orthorhombic LaS<sub>2</sub> by DFT (r2SCAN) -> ρ 4.82 g cm⁻³, ΔE vs. competing phases -10 meV/atom, atomisation energy per atom 5.43 eV per atom [observed: LaS2 (phase not stated): density = 4.83 g/cm³ (293 K), cohesive energy = 377.81 kcal/mol]
D03 YMg<sub>3</sub> (Fm-3m, no. 225) by DFT-PBE -> ρ 2.74 g cm⁻³, ΔE vs. competing phases -14 meV/atom, atomisation energy per atom 2.26 eV per atom, D(E<sub>F</sub>) 0.51 per eV per atom
rhombohedral MnCN<sub>2</sub> (R-3m, no. 166) by DFT (r2SCAN) -> ρ 3.46 g cm⁻³, ΔE vs. competing phases 6 meV/atom, atomisation energy per atom 5.41 eV per atom
monoclinic IOF<sub>3</sub> (Cm, no. 8) by DFT (r2SCAN) -> ρ 4.15 g cm⁻³, ΔE vs. competing phases 30 meV/atom, atomisation energy per atom 2.60 eV per atom
triclinic TaSe<sub>2</sub>Cl<sub>2</sub> (P-1, no. 2) by r2SCAN+rVV10 -> ρ 5.76 g cm⁻³, ΔE vs. competing phases 57 meV/atom, atomisation energy per atom 4.38 eV per atom
triclinic PbAuF<sub>8</sub> (P1, no. 1), NM calculation by DFT (r2SCAN) -> ρ 5.92 g cm⁻³, atomisation energy per atom 2.84 eV per atom
tetragonal LaPtSi (P4/nmm, no. 129) by r2SCAN+rVV10 -> ρ 9.52 g cm⁻³, ΔE vs. competing phases 235 meV/atom, atomisation energy per atom 6.05 eV per atom, D(E<sub>F</sub>) 0.50 per eV per atom
UPdAs (P63/mmc) by DFT (r2SCAN) -> ρ 10.97 g cm⁻³, ΔE vs. competing phases 14 meV/atom, atomisation energy per atom 5.04 eV per atom, D(E<sub>F</sub>) 0.12 per eV per atom
tetragonal Mn<sub>4</sub>Si (I4/m, no. 87) by DFT (r2SCAN) -> ρ 6.17 g cm⁻³, atomisation energy per atom 3.70 eV per atom, D(E<sub>F</sub>) 0.48 per eV per atom
tetragonal TiNb<sub>3</sub>Re<sub>4</sub>C<sub>2</sub> (P4mm, no. 99) by DFT (r2SCAN) -> ρ 13.07 g cm⁻³, atomisation energy per atom 7.35 eV per atom, D(E<sub>F</sub>) 0.33 per eV per atom
rhombohedral FeAl(BO<sub>3</sub>)<sub>2</sub> (R-3, no. 148) by r2SCAN+U -> ρ 3.93 g cm⁻³, ΔE vs. competing phases 5 meV/atom
rhombohedral Mn<sub>2</sub>CoCuSb<sub>2</sub> (R3m, no. 160) by DFT (r2SCAN) -> ρ 7.55 g cm⁻³, ΔE vs. competing phases 8 meV/atom, atomisation energy per atom 3.53 eV per atom, D(E<sub>F</sub>) 0.31 per eV per atom
α-MnAs by DFT-PBE -> ρ 6.76 g cm⁻³, ΔE vs. competing phases 36 meV/atom, atomisation energy per atom 3.65 eV per atom, D(E<sub>F</sub>) 0.69 per eV per atom [observed: density = 6.17 g/cm³ (powder, 293 K)]
orthorhombic CaV<sub>2</sub>O<sub>5</sub> (Pmmn, no. 59) by r2SCAN+rVV10 -> ρ 3.78 g cm⁻³, ΔE vs. competing phases -2 meV/atom, atomisation energy per atom 6.24 eV per atom
NaNbV2O8 (P21/m) by r2SCAN+rVV10 -> ρ 3.72 g cm⁻³, ΔE vs. competing phases 24 meV/atom, atomisation energy per atom 6.01 eV per atom
tetragonal RbCeCu<sub>2</sub>F<sub>8</sub> (I422, no. 97) by r2SCAN+U -> ρ 4.58 g cm⁻³, ΔE vs. competing phases 37 meV/atom
tetragonal BeNi<sub>3</sub>S<sub>4</sub> (P-4m2, no. 115) by DFT (r2SCAN) -> ρ 4.23 g cm⁻³, ΔE vs. competing phases 75 meV/atom, atomisation energy per atom 4.29 eV per atom, D(E<sub>F</sub>) 0.32 per eV per atom
Fe2SiS4 (Fd-3m), no spin by DFT (r2SCAN) -> ρ 4.17 g cm⁻³, atomisation energy per atom 4.08 eV per atom
tetragonal K<sub>2</sub>B<sub>11</sub>C (I4mm, no. 107) by DFT (r2SCAN) -> ρ 2.41 g cm⁻³, ΔE vs. competing phases 5 meV/atom, atomisation energy per atom 5.66 eV per atom, D(E<sub>F</sub>) 0.13 per eV per atom
tetragonal ThUPdPt<sub>5</sub> (P4/mmm, no. 123) by r2SCAN+rVV10 -> ρ 17.81 g cm⁻³, ΔE vs. competing phases 22 meV/atom, atomisation energy per atom 6.88 eV per atom, D(E<sub>F</sub>) 0.49 per eV per atom
orthorhombic TaNbAs (Pnma, no. 62) by DFT-PBE -> ρ 11.26 g cm⁻³, ΔE vs. competing phases 73 meV/atom, atomisation energy per atom 6.44 eV per atom, D(E<sub>F</sub>) 0.57 per eV per atom
LiInSe2 (R-3m) by DFT (r2SCAN) -> ρ 5.35 g cm⁻³, ΔE vs. competing phases 65 meV/atom, atomisation energy per atom 3.24 eV per atom [observed: LiInSe2 (orthorhombic, Pna21): density = 4.47 g/cm³]
rhombohedral ordered Rb<sub>3</sub>I<sub>1.5</sub>Cl<sub>0.5</sub> (R-3c, no. 167) by r2SCAN+rVV10 -> ρ 3.12 g cm⁻³, atomisation energy per atom 2.44 eV per atom
orthorhombic perovskite CaCoO<sub>3</sub> by DFT (r2SCAN) -> ρ 4.63 g cm⁻³, ΔE vs. competing phases 67 meV/atom, atomisation energy per atom 5.03 eV per atom, D(E<sub>F</sub>) 0.22 per eV per atom